First-principles data

- Li4SrP2 in R-3m: r2SCAN root mean square atomic displacement (Li, ∥ c, 298 K) 0.139 Å, root mean square atomic displacement (Li, ⊥ c, 298 K) 0.121 Å, root mean square atomic displacement (Sr, ∥ c, 298 K) 0.092 Å, root mean square atomic displacement (Sr, ⊥ c, 298 K) 0.101 Å, root mean square atomic displacement (P, ∥ c, 298 K) 0.098 Å, root mean square atomic displacement (P, ⊥ c, 298 K) 0.086 Å
- Ca2As in I4/mmm: r2SCAN+rVV10 root mean square atomic displacement (Ca, ∥ c, 298 K) 0.105 Å, root mean square atomic displacement (Ca, ⊥ c, 298 K) 0.115 Å, root mean square atomic displacement (As, ∥ c, 298 K) 0.082 Å, root mean square atomic displacement (As, ⊥ c, 298 K) 0.103 Å
- Rb2PtS2 in Immm: r2SCAN+rVV10 Rb rms displacement from equilibrium along a, ⟨u_a²⟩^(1/2), at 298 K 0.123 Å, Rb rms displacement from equilibrium along b, ⟨u_b²⟩^(1/2), at 298 K 0.140 Å, root mean square atomic displacement (Rb, ∥ c, 298 K) 0.122 Å, Pt rms displacement from equilibrium along a, ⟨u_a²⟩^(1/2), at 298 K 0.072 Å, Pt rms displacement from equilibrium along b, ⟨u_b²⟩^(1/2), at 298 K 0.095 Å, root mean square atomic displacement (Pt, ∥ c, 298 K) 0.099 Å
- CdZnSeS in P3m1: r2SCAN root mean square atomic displacement (Cd, ∥ c, 298 K) 0.124 Å, root mean square atomic displacement (Cd, ⊥ c, 298 K) 0.143 Å, root mean square atomic displacement (Zn, ∥ c, 298 K) 0.116 Å, root mean square atomic displacement (Zn, ⊥ c, 298 K) 0.121 Å, root mean square atomic displacement (Se, ∥ c, 298 K) 0.103 Å, root mean square atomic displacement (Se, ⊥ c, 298 K) 0.128 Å
- Ba4In2Te2S5 in P4/mbm: r2SCAN+rVV10 root mean square atomic displacement (Ba, ∥ c, 298 K) 0.106 Å, root mean square atomic displacement (Ba, ⊥ c, 298 K) 0.107 Å, root mean square atomic displacement (In, ∥ c, 298 K) 0.089 Å, root mean square atomic displacement (In, ⊥ c, 298 K) 0.112 Å, root mean square atomic displacement (Te, ∥ c, 298 K) 0.110 Å, root mean square atomic displacement (Te, ⊥ c, 298 K) 0.112 Å
- NaTlO2 in R-3m: r2SCAN root mean square atomic displacement (Na, ∥ c, 298 K) 0.100 Å, root mean square atomic displacement (Na, ⊥ c, 298 K) 0.113 Å, root mean square atomic displacement (Tl, ∥ c, 298 K) 0.090 Å, root mean square atomic displacement (Tl, ⊥ c, 298 K) 0.067 Å, root mean square atomic displacement (O, ∥ c, 298 K) 0.090 Å, root mean square atomic displacement (O, ⊥ c, 298 K) 0.089 Å
- palladium selenite in Pnma: r2SCAN Pd rms displacement from equilibrium along a, ⟨u_a²⟩^(1/2), at 298 K 0.082 Å, Pd rms displacement from equilibrium along b, ⟨u_b²⟩^(1/2), at 298 K 0.074 Å, root mean square atomic displacement (Pd, ∥ c, 298 K) 0.088 Å, Se rms displacement from equilibrium along a, ⟨u_a²⟩^(1/2), at 298 K 0.077 Å, Se rms displacement from equilibrium along b, ⟨u_b²⟩^(1/2), at 298 K 0.080 Å, root mean square atomic displacement (Se, ∥ c, 298 K) 0.096 Å
- GaCrWO6 in P42nm: r2SCAN+U root mean square atomic displacement (O, ∥ c, 298 K) 0.063 Å, root mean square atomic displacement (O, ⊥ c, 298 K) 0.070 Å